a-InGaZnO$_4$ at a low density of 5.53 g/cm³, O vacancy holding one H (charge 0; as H on metal; the missing O was bonded to 4 In; nearest metals In at 2.1 Å, In at 2.2 Å, In at 2.6 Å, In at 2.7 Å and Ga at 3.6 Å) by LAK on r2SCAN geometries (remark: not checked against measurements; a learned potential made the glass; this form is never the stable one in HSE06) → overall ESR hyperfine broadening from In, Ga and H nuclei (standard deviation σ) 281.5 mT, standard deviation of the full EPR spectrum due to In, Ga and H hyperfine splittings excluding the largest-contributing nucleus 66.0 mT, spin participation ratio (as a fraction of a cell of about 170 atoms) 0.043
amorphous oxide of Ga and Zn in the atomic ratio 1:1, O vacancy (charge +1; the missing O was bonded to 1 Ga and 2 Zn; nearest metals Ga at 1.6 Å, Zn at 1.9 Å, Zn at 1.9 Å, Zn at 3.4 Å and Zn at 3.5 Å) by r2SCAN meta-GGA (remark: not checked against measurements; a learned potential made the glass; this form is never the stable one in HSE06) → overall ESR hyperfine broadening from In, Ga and H nuclei (standard deviation σ) 27.3 mT, standard deviation of the full EPR spectrum due to In, Ga and H hyperfine splittings excluding the largest-contributing nucleus 5.4 mT, spin participation ratio (as a fraction of a cell of about 160 atoms) 0.073
amorphous 5:1:6 indium-gallium-zinc oxide, O vacancy holding two H (charge +1; as two H on metals; the missing O was bonded to 4 Zn; nearest metals Zn at 1.8 Å, Zn at 1.9 Å, Zn at 1.9 Å, Zn at 2.1 Å and Ga at 3.5 Å) by r2SCAN meta-GGA (remark: not checked against measurements; a learned potential made the glass; the structure isn't a minimum in HSE06; this form is never the stable one in HSE06) → overall ESR hyperfine broadening from In, Ga and H nuclei (standard deviation σ) 14.4 mT, standard deviation of the full EPR spectrum due to In, Ga and H hyperfine splittings excluding the largest-contributing nucleus 7.5 mT, spin participation ratio (as a fraction of a cell of about 160 atoms) 0.063
amorphous oxide of Ga and Zn in the atomic ratio 5:1, O vacancy holding one H (charge 0; as H on metal; the missing O was bonded to 3 Ga; nearest metals Ga at 1.5 Å, Ga at 1.8 Å, Ga at 2.1 Å, Ga at 3.2 Å and Ga at 3.7 Å) by LAK on r2SCAN geometries (remark: not checked against measurements; a learned potential made the glass; this form is never the stable one in HSE06) → overall ESR hyperfine broadening from In, Ga and H nuclei (standard deviation σ) 72.7 mT, standard deviation of the full EPR spectrum due to In, Ga and H hyperfine splittings excluding the largest-contributing nucleus 30.4 mT, spin participation ratio (as a fraction of a cell of about 170 atoms) 0.044
amorphous 2:1:1 indium-gallium-zinc oxide, O vacancy holding one H (charge 0; as H on metal; the missing O was bonded to 1 In, 1 Ga and 1 Zn; nearest metals Zn at 2.0 Å, Ga at 2.2 Å, In at 2.2 Å, Ga at 3.0 Å and Zn at 3.5 Å) by HSE06 on r2SCAN geometries (remark: not checked against measurements; a learned potential made the glass; the structure isn't a minimum in HSE06; it may ionize in a larger cell; this form is never the stable one in HSE06) → overall ESR hyperfine broadening from In, Ga and H nuclei (standard deviation σ) 116.6 mT, standard deviation of the full EPR spectrum due to In, Ga and H hyperfine splittings excluding the largest-contributing nucleus 18.4 mT, spin participation ratio (as a fraction of a cell of about 170 atoms) 0.028
amorphous 1:2:1 indium-gallium-zinc oxide, O vacancy (charge +1; the missing O was bonded to 3 Ga; nearest metals Ga at 1.7 Å, Ga at 2.7 Å, Ga at 3.2 Å, Zn at 3.3 Å and Zn at 3.4 Å) by r2SCAN meta-GGA (remark: not checked against measurements; a learned potential made the glass; this form is never the stable one in HSE06) → overall ESR hyperfine broadening from In, Ga and H nuclei (standard deviation σ) 152.7 mT, standard deviation of the full EPR spectrum due to In, Ga and H hyperfine splittings excluding the largest-contributing nucleus 11.1 mT, spin participation ratio (as a fraction of a cell of about 170 atoms) 0.020
amorphous oxide of In and Zn in the atomic ratio 1:1, O vacancy (charge +1; the missing O was bonded to 2 In and 2 Zn; nearest metals Zn at 1.9 Å, In at 2.0 Å, In at 2.1 Å, Zn at 2.3 Å and Zn at 3.1 Å) by HSE06 on r2SCAN geometries (remark: not checked against measurements; a learned potential made the glass; it may ionize in a larger cell; this form is never the stable one in HSE06) → overall ESR hyperfine broadening from In, Ga and H nuclei (standard deviation σ) 137.1 mT, standard deviation of the full EPR spectrum due to In, Ga and H hyperfine splittings excluding the largest-contributing nucleus 50.1 mT, spin participation ratio (as a fraction of a cell of about 160 atoms) 0.087
amorphous In-Zn oxide (In:Zn = 1:3), O vacancy (charge +1; the missing O was bonded to 2 In and 2 Zn; nearest metals In at 1.8 Å, In at 2.3 Å, Zn at 2.5 Å, Zn at 2.9 Å and Zn at 2.9 Å) by HSE06 on r2SCAN geometries (remark: not checked against measurements; a learned potential made the glass; it may ionize in a larger cell; this form is never the stable one in HSE06) → overall ESR hyperfine broadening from In, Ga and H nuclei (standard deviation σ) 287.7 mT, standard deviation of the full EPR spectrum due to In, Ga and H hyperfine splittings excluding the largest-contributing nucleus 51.7 mT, spin participation ratio (as a fraction of a cell of about 150 atoms) 0.044
amorphous 1:1:2 indium-gallium-zinc oxide, O vacancy (charge +1; the missing O was bonded to 1 In, 1 Ga and 2 Zn; nearest metals Zn at 1.8 Å, Zn at 2.1 Å, In at 2.1 Å, Ga at 2.4 Å and Zn at 3.5 Å) by r2SCAN meta-GGA (remark: not checked against measurements; a learned potential made the glass; it may ionize in a larger cell; this form is never the stable one in HSE06) → overall ESR hyperfine broadening from In, Ga and H nuclei (standard deviation σ) 30.8 mT, standard deviation of the full EPR spectrum due to In, Ga and H hyperfine splittings excluding the largest-contributing nucleus 17.0 mT, spin participation ratio (as a fraction of a cell of about 160 atoms) 0.072
amorphous 1:4:1 indium-gallium-zinc oxide, O vacancy holding one H (charge 0; as H on metal; the missing O was bonded to 1 In, 1 Ga and 2 Zn; nearest metals Zn at 1.7 Å, Zn at 1.9 Å, Ga at 2.2 Å, In at 2.4 Å and Ga at 3.5 Å) by r2SCAN meta-GGA (remark: not checked against measurements; a learned potential made the glass; this form is never the stable one in HSE06) → overall ESR hyperfine broadening from In, Ga and H nuclei (standard deviation σ) 70.2 mT, standard deviation of the full EPR spectrum due to In, Ga and H hyperfine splittings excluding the largest-contributing nucleus 14.4 mT, spin participation ratio (as a fraction of a cell of about 170 atoms) 0.040
glassy Ga$_2$O$_3$, O vacancy (charge +1; the missing O was bonded to 3 Ga; nearest metals Ga at 1.7 Å, Ga at 2.1 Å, Ga at 2.4 Å, Ga at 2.6 Å and Ga at 3.3 Å) by LAK on r2SCAN geometries (remark: not checked against measurements; a learned potential made the glass; this form is never the stable one in HSE06) → overall ESR hyperfine broadening from In, Ga and H nuclei (standard deviation σ) 120.1 mT, standard deviation of the full EPR spectrum due to In, Ga and H hyperfine splittings excluding the largest-contributing nucleus 5.0 mT, spin participation ratio (as a fraction of a cell of about 180 atoms) 0.027
amorphous 1:3:6 indium-gallium-zinc oxide, O vacancy holding one H (charge 0; as H on metal; the missing O was bonded to 1 Ga and 3 Zn; nearest metals Zn at 1.8 Å, Ga at 1.9 Å, Zn at 2.2 Å, Zn at 2.7 Å and Zn at 3.5 Å) by HSE06 on r2SCAN geometries (remark: not checked against measurements; a learned potential made the glass; it may ionize in a larger cell; this form is never the stable one in HSE06) → overall ESR hyperfine broadening from In, Ga and H nuclei (standard deviation σ) 11.4 mT, standard deviation of the full EPR spectrum due to In, Ga and H hyperfine splittings excluding the largest-contributing nucleus 3.3 mT, spin participation ratio (as a fraction of a cell of about 150 atoms) 0.064
amorphous oxide of Ga and Zn in the atomic ratio 2:1, interstitial H (charge 0; as H on metal; nearest metals Zn at 1.7 Å, Ga at 1.9 Å, Ga at 2.6 Å, Zn at 2.8 Å and Ga at 3.4 Å) by r2SCAN meta-GGA (remark: not checked against measurements; a learned potential made the glass; the structure isn't a minimum in HSE06; this form is never the stable one in HSE06) → overall ESR hyperfine broadening from In, Ga and H nuclei (standard deviation σ) 16.9 mT, standard deviation of the full EPR spectrum due to In, Ga and H hyperfine splittings excluding the largest-contributing nucleus 5.5 mT, spin participation ratio (as a fraction of a cell of about 170 atoms) 0.043
amorphous In-Ga-Zn oxide (In:Ga:Zn = 1:3:2), O vacancy (charge +1; the missing O was bonded to 1 In, 1 Ga and 1 Zn; nearest metals Ga at 1.7 Å, Zn at 2.0 Å, In at 2.5 Å, Ga at 3.1 Å and In at 3.4 Å) by r2SCAN meta-GGA (remark: not checked against measurements; a learned potential made the glass; this form is never the stable one in HSE06) → overall ESR hyperfine broadening from In, Ga and H nuclei (standard deviation σ) 61.3 mT, standard deviation of the full EPR spectrum due to In, Ga and H hyperfine splittings excluding the largest-contributing nucleus 6.0 mT, spin participation ratio (as a fraction of a cell of about 170 atoms) 0.042
amorphous oxide of Ga and Zn in the atomic ratio 1:2, O vacancy (charge +1; the missing O was bonded to 4 Zn; nearest metals Zn at 1.7 Å, Zn at 1.7 Å, Zn at 2.2 Å, Zn at 3.2 Å and Zn at 3.3 Å) by LAK on r2SCAN geometries (remark: not checked against measurements; a learned potential made the glass; the structure isn't a minimum in HSE06; this form is never the stable one in HSE06) → overall ESR hyperfine broadening from In, Ga and H nuclei (standard deviation σ) 2.0 mT, standard deviation of the full EPR spectrum due to In, Ga and H hyperfine splittings excluding the largest-contributing nucleus 1.0 mT, spin participation ratio (as a fraction of a cell of about 160 atoms) 0.052
amorphous oxide of In and Ga in the atomic ratio 1:2, O vacancy (charge +1; the missing O was bonded to 2 In and 1 Ga; nearest metals Ga at 1.9 Å, In at 2.7 Å, Ga at 3.0 Å, Ga at 3.2 Å and In at 3.2 Å) by HSE06 on r2SCAN geometries (remark: not checked against measurements; a learned potential made the glass; it may ionize in a larger cell; this form is never the stable one in HSE06) → overall ESR hyperfine broadening from In, Ga and H nuclei (standard deviation σ) 162.6 mT, standard deviation of the full EPR spectrum due to In, Ga and H hyperfine splittings excluding the largest-contributing nucleus 21.0 mT, spin participation ratio (as a fraction of a cell of about 180 atoms) 0.018
amorphous In-Ga oxide (In:Ga = 1:1), O vacancy (charge +1; the missing O was bonded to 3 In and 1 Ga; nearest metals In at 2.1 Å, In at 2.2 Å, In at 2.5 Å, Ga at 3.2 Å and Ga at 3.2 Å) by r2SCAN meta-GGA (remark: not checked against measurements; a learned potential made the glass; this form is never the stable one in HSE06) → overall ESR hyperfine broadening from In, Ga and H nuclei (standard deviation σ) 235.3 mT, standard deviation of the full EPR spectrum due to In, Ga and H hyperfine splittings excluding the largest-contributing nucleus 93.7 mT, spin participation ratio (as a fraction of a cell of about 180 atoms) 0.064
amorphous 2:1:2 indium-gallium-zinc oxide, O vacancy (charge +1; the missing O was bonded to 1 In, 1 Ga and 1 Zn; nearest metals Zn at 1.8 Å, In at 1.9 Å, Ga at 2.4 Å, Zn at 3.0 Å and In at 3.3 Å) by r2SCAN meta-GGA (remark: not checked against measurements; a learned potential made the glass; this form is never the stable one in HSE06) → overall ESR hyperfine broadening from In, Ga and H nuclei (standard deviation σ) 95.0 mT, standard deviation of the full EPR spectrum due to In, Ga and H hyperfine splittings excluding the largest-contributing nucleus 12.8 mT, spin participation ratio (as a fraction of a cell of about 160 atoms) 0.059
amorphous 3:1:2 indium-gallium-zinc oxide, O vacancy holding two H (charge +1; as two H on metals; the missing O was bonded to 2 In, 1 Ga and 1 Zn; nearest metals In at 2.1 Å, In at 2.1 Å, Ga at 2.3 Å, Zn at 2.8 Å and Ga at 3.3 Å) by HSE06 on r2SCAN geometries (remark: not checked against measurements; a learned potential made the glass; this form is never the stable one in HSE06) → overall ESR hyperfine broadening from In, Ga and H nuclei (standard deviation σ) 18.1 mT, standard deviation of the full EPR spectrum due to In, Ga and H hyperfine splittings excluding the largest-contributing nucleus 7.6 mT, spin participation ratio (as a fraction of a cell of about 170 atoms) 0.035
amorphous In-Ga-Zn oxide (In:Ga:Zn = 5:1:3), O vacancy (charge +1; the missing O was bonded to 2 In, 1 Ga and 1 Zn; nearest metals Ga at 1.8 Å, Zn at 2.0 Å, In at 2.5 Å, In at 3.0 Å and Ga at 3.5 Å) by r2SCAN meta-GGA (remark: not checked against measurements; a learned potential made the glass; this form is never the stable one in HSE06) → overall ESR hyperfine broadening from In, Ga and H nuclei (standard deviation σ) 52.3 mT, standard deviation of the full EPR spectrum due to In, Ga and H hyperfine splittings excluding the largest-contributing nucleus 7.0 mT, spin participation ratio (as a fraction of a cell of about 170 atoms) 0.045
amorphous 2:3:1 indium-gallium-zinc oxide, O vacancy (charge +1; the missing O was bonded to 2 In, 1 Ga and 1 Zn; nearest metals Zn at 1.6 Å, In at 1.9 Å, In at 2.4 Å, Ga at 2.6 Å and Ga at 3.7 Å) by LAK on r2SCAN geometries (remark: not checked against measurements; a learned potential made the glass; it may ionize in a larger cell; this form is never the stable one in HSE06) → overall ESR hyperfine broadening from In, Ga and H nuclei (standard deviation σ) 580.6 mT, standard deviation of the full EPR spectrum due to In, Ga and H hyperfine splittings excluding the largest-contributing nucleus 14.9 mT, spin participation ratio (as a fraction of a cell of about 170 atoms) 0.033
amorphous In-Ga-Zn oxide (In:Ga:Zn = 4:1:1), interstitial H (charge 0; as H on metal; nearest metals Zn at 1.7 Å, In at 2.7 Å, In at 2.7 Å, In at 2.8 Å and In at 3.0 Å) by HSE06 on r2SCAN geometries (remark: not checked against measurements; a learned potential made the glass; this form is never the stable one in HSE06) → overall ESR hyperfine broadening from In, Ga and H nuclei (standard deviation σ) 19.4 mT, standard deviation of the full EPR spectrum due to In, Ga and H hyperfine splittings excluding the largest-contributing nucleus 11.1 mT, spin participation ratio (as a fraction of a cell of about 170 atoms) 0.024